formula	space group	method	result
Sn3Ag2Sr	P6/mmm, no. 191	r²SCAN	elastic constant C33 117.2 GPa; elastic constant C44 6.63 GPa; ν_H 0.425; isotropic aggregate V_P 3.074 km/s; shear sound speed (polycrystalline) 1.113 km/s; θ_D from elastic constants 126.3 K
Al4CuPtRh2	R-3m, no. 166	GGA-PBEsol	elastic constant C33 329.2 GPa; elastic constant C44 55.58 GPa; ν_H 0.338; isotropic aggregate V_P 5.618 km/s; shear sound speed (polycrystalline) 2.778 km/s; θ_D from elastic constants 391.2 K
Sc4La	I4/m	GGA-PBEsol	elastic constant C33 58.75 GPa; elastic constant C44 41.01 GPa; direction-averaged Drude plasma frequency 2.816 eV; (ρλ)_avg over directions 14.94 10⁻¹⁶ Ω m²; in-plane ρλ product 15.77 10⁻¹⁶ Ω m²; ν_H 0.302
SnZrSe2Te2	P3m1, no. 156	rVV10	elastic constant C33 35.10 GPa; elastic constant C44 5.77 GPa; ν_H 0.328
CaIr2SiSn	I4mm	HSE	elastic constant C33 171.1 GPa; elastic constant C44 64.24 GPa; ν_H 0.251; isotropic aggregate V_P 4.694 km/s; shear sound speed (polycrystalline) 2.705 km/s; θ_D from elastic constants 335.7 K
Ti6SiSn2	P-62m, no. 189	GGA-PBEsol	elastic constant C33 156.8 GPa; elastic constant C44 77.33 GPa; ν_H 0.285; isotropic aggregate V_P 5.963 km/s; shear sound speed (polycrystalline) 3.271 km/s; θ_D from elastic constants 418.5 K
ordered Sn0.5Si0.5C3	P3m1, no. 156	HSE	elastic constant C33 677.8 GPa; elastic constant C44 97.79 GPa; ν_H 0.249; isotropic aggregate V_P 8.988 km/s; shear sound speed (polycrystalline) 5.199 km/s; θ_D from elastic constants 817.9 K
ordered TlGaS1.5Te0.5	P3m1, no. 156	rVV10	elastic constant C33 42.03 GPa; elastic constant C44 7.19 GPa; ν_H 0.302
InZnCsBr6	P312, no. 149	GGA-PBEsol	elastic constant C33 17.92 GPa; elastic constant C44 5.31 GPa; Γ-point frequency of the computational cell's topmost phonon branch 194.7 cm-1; ν_H 0.327; isotropic aggregate V_P 2.407 km/s; shear sound speed (polycrystalline) 1.221 km/s
Bi3O4Br	P4/mmm, no. 123	GGA-PBEsol	elastic constant C33 74.70 GPa; elastic constant C44 24.14 GPa; ν_H 0.279; isotropic aggregate V_P 3.558 km/s; shear sound speed (polycrystalline) 1.969 km/s; θ_D from elastic constants 250.2 K
GaPt4Si	P4/mmm, no. 123	GGA-PBEsol	elastic constant C33 339.1 GPa; elastic constant C44 63.26 GPa; direction-averaged Drude plasma frequency 6.023 eV; unscreened plasma energy in the basal plane 5.998 eV; intraband plasma frequency ω_p (E ∥ c) 6.074 eV; (ρλ)_avg over directions 17.34 10⁻¹⁶ Ω m²
AlCu2Ti	P63/mmc, no. 194	GGA-PBEsol	elastic constant C33 280.8 GPa; elastic constant C44 69.82 GPa; ν_H 0.268; isotropic aggregate V_P 6.388 km/s; shear sound speed (polycrystalline) 3.598 km/s; θ_D from elastic constants 498.1 K
Zn2Co2Si	P-3m1, no. 164	HISS	elastic constant C33 269.2 GPa; elastic constant C44 64.85 GPa; ν_H 0.327; isotropic aggregate V_P 5.840 km/s; shear sound speed (polycrystalline) 2.961 km/s; θ_D from elastic constants 426.0 K
ZnSnS2	R-3m, no. 166	DFT-LDA	elastic constant C33 116.8 GPa; elastic constant C44 35.63 GPa; ν_H 0.345; isotropic aggregate V_P 4.702 km/s; shear sound speed (polycrystalline) 2.288 km/s; θ_D from elastic constants 286.3 K
In2SrH2	P-3m1, no. 164	DFT-LDA	elastic constant C33 51.55 GPa; elastic constant C44 33.37 GPa; ν_H 0.210; isotropic aggregate V_P 3.854 km/s; shear sound speed (polycrystalline) 2.334 km/s; θ_D from elastic constants 293.6 K
Hf2BiN	P63/mmc	HSE	elastic constant C33 257.4 GPa; elastic constant C44 93.28 GPa; ν_H 0.323; isotropic aggregate V_P 4.118 km/s; shear sound speed (polycrystalline) 2.104 km/s; θ_D from elastic constants 270.4 K
LaFeNiSi2	I-4m2	HSE	elastic constant C33 153.8 GPa; elastic constant C44 122.8 GPa; ν_H 0.200; isotropic aggregate V_P 6.305 km/s; shear sound speed (polycrystalline) 3.860 km/s; θ_D from elastic constants 503.7 K